HSE06 on r2SCAN geometries predicts that an O atom (bonded to 2 In and 2 Zn; 3.69 Å from the defect) at an O vacancy (charge +2; the missing O was bonded to 2 In, 1 Ga and 1 Zn; nearest metals Zn at 2.5 Å, In at 2.5 Å, Ga at 2.7 Å, In at 2.8 Å and Zn at 3.1 Å) in amorphous InGaZnO4 (remark: such values missed their lab check; a learned potential made the glass) has a quadrupole coupling C_Q of ¹⁷O of -3.09 MHz.